Crystal  Case  Method  Remark  Thermodynamic energy threshold E<sub>thr</sub> at 0 K [eV]
CF<sub>3</sub>⁻ formation from gaseous Si(CF<sub>3</sub>)Cl<sub>2</sub> by electron-induced ion-pair dissociation, leaving SiCl<sub>2</sub>⁺  -  r²SCAN-D4//ωB97X-D3(BJ)  not checked against measurements  9.63
W(CO)<sub>2</sub>⁻ formation through loss of neutral NO in DEA to gaseous W(CO)<sub>2</sub>(NO)  -  B2GP-PLYP-D3(BJ)//ωB97X-D3(BJ)  not checked against measurements; spin-contaminated  1.85
electron-impact fragmentation of OsOF<sub>4</sub> gas into the anion OsF<sub>4</sub>⁻ and the atomic cation O⁺  -  ωB97M-V//ωB97X-D3(BJ)  not checked against measurements; far from the other functionals  14.26
gas-phase ion-pair formation e⁻ + MoCl(NCMe) → MoCl⁻ + MeCN⁺ + e⁻  NCMe: acetonitrile  CCSD(T)//ωB97X-D3(BJ)  not checked against measurements; a ground state's spin is unsure  12.33
the gas-phase dissociative ionization e⁻ + Rh(EtCp)(cod) → Rh(cod)⁺ + EtCp + 2 e⁻  cod: 1,5-cyclooctadiene  r²SCAN-D4//ωB97X-D3(BJ)  not checked against measurements  9.78
gas-phase DEA channel NbCl<sub>4</sub>(NCO) + e⁻ → NbCl<sub>4</sub> + NCO⁻  -  PBE0-D3(BJ)//ωB97X-D3(BJ)  not checked against measurements  -0.24
gas-phase reaction e + CrO<sub>2</sub>Br → CrOBr + O⁺ + 2e  -  PBE0-D3(BJ)//ωB97X-D3(BJ)  not checked against measurements  18.05
gas-phase dissociative electron attachment e⁻ + MoCp2F2 → MoCp2F + F⁻  -  B2GP-PLYP-D3(BJ)//ωB97X-D3(BJ)  not checked against measurements  0.67
the gas-phase ion-pair formation e⁻ + GeCl2(NCMe) → GeCl2⁻ + MeCN⁺ + e⁻  NCMe: acetonitrile  PBE0-D3(BJ)//ωB97X-D3(BJ)  not checked against measurements  10.80
gas-phase negative ion formation via e⁻ + WOCl<sub>3</sub> → WOCl<sub>2</sub> + Cl⁻  -  PBE0-D3(BJ)//ωB97X-D3(BJ)  not checked against measurements; a ground state's spin is unsure  0.26
gas-phase dissociative ionization e⁻ + Cu(OH)(Me-amd) → Cu(OH)⁺ + Me-amd + 2 e⁻  Me-amd: N,N'-dimethylacetamidinato  B2GP-PLYP-D3(BJ)//ωB97X-D3(BJ)  not checked against measurements  11.68
gas-phase dissociative ionization e⁻ + InCl2(NEt2) → InCl2⁺ + NEt2 + 2 e⁻  -  ωB97M-V//ωB97X-D3(BJ)  not checked against measurements  10.47
the gas-phase dissociative ionization e⁻ + MoEtCl3 → MoEtCl2 + Cl⁺ + 2 e⁻  -  ωB97M-V//ωB97X-D3(BJ)  not checked against measurements  16.69
gas-phase reaction e + VCl<sub>2</sub> → VCl + Cl⁺ + 2e  -  PBE0-D3(BJ)//ωB97X-D3(BJ)  not checked against measurements  17.68
gas-phase dissociative ionization e⁻ + Ti(NMe2)2(OH) → Ti(NMe2)(OH) + NMe2⁺ + 2 e⁻  -  B2GP-PLYP-D3(BJ)//ωB97X-D3(BJ)  not checked against measurements; a ground state's spin is unsure; the ion is taken intact, though it has a lower isomer  12.43
dissociative ionization of gas-phase WClBr by electron impact to give WCl⁺ + Br + 2e⁻  -  CCSD(T)//ωB97X-D3(BJ)  not checked against measurements; a ground state's spin is unsure  11.77
electron-induced heterolytic cleavage SnCl<sub>4</sub>(OH<sub>2</sub>) → SnCl<sub>3</sub>(OH<sub>2</sub>)⁺ + Cl⁻ in the gas phase  -  ωB97M-V//ωB97X-D3(BJ)  not checked against measurements  7.24
the gas-phase dissociative electron attachment e⁻ + Fe(CO)4(OH2) → Fe(CO)4⁻ + H2O  -  ωB97M-V//ωB97X-D3(BJ)  not checked against measurements; the double hybrid and the other functionals disagree  -1.59
gas-phase negative ion formation via e⁻ + InBr<sub>3</sub>(C<sub>2</sub>H<sub>4</sub>) → InBr<sub>2</sub>(C<sub>2</sub>H<sub>4</sub>)⁻ + Br  -  CCSD(T)//ωB97X-D3(BJ)  not checked against measurements  0.15
RuCl₂(OH) + Cl⁻ channel of DEA to gaseous RuCl₃(OH)  -  r²SCAN-D4//ωB97X-D3(BJ)  not checked against measurements; a ground state's spin is unsure  -0.90
gas-phase reaction e + AsO<sub>2</sub>F → AsO<sub>2</sub> + F⁺ + 2e  -  r²SCAN-D4//ωB97X-D3(BJ)  not checked against measurements  21.26
gas-phase dissociative ionization e⁻ + CH2SiMe3 → CH3Si(CH2)CH3⁺ + CH3 + 2 e⁻  parent molecule: trimethylsilylmethyl radical  r²SCAN-D4//ωB97X-D3(BJ)  not checked against measurements  9.83
gas-phase dissociative ionization e⁻ + Al(iPr)Cl2 → AlCl2 + iPr⁺ + 2 e⁻  -  PBE0-D3(BJ)//ωB97X-D3(BJ)  not checked against measurements  10.31
gas-phase dissociative ionization e⁻ + Ru(allyl)Br → Ru(allyl) + Br⁺ + 2 e⁻  -  ωB97M-V//ωB97X-D3(BJ)  not checked against measurements  15.20